Task: estimate the r²SCAN result for Rh2Co3 (Fmmm) (at 5 GPa).
Answer: net magnetization 1.44 μB per atom

Task: estimate the OFR2 result for B19 WIr (+2.4% uniaxial strain along [001]) (remark: doubtful).
Answer: mean Fermi speed 5.154 10⁵ m/s

Task: estimate the HSE result for Cr4Cu2CN (Pmm2, orthorhombic) (+1.5% uniaxial strain along [001]) (remark: doubtful: the run may have ended in a false, metastable or unconverged electronic or spin state).
Answer: net magnetization 0.00 μB per atom

Task: estimate the HSE result for KHCl2 (P21/m) (on the lattice of TlHCl2).
Answer: calculated smallest direct gap 6.688 eV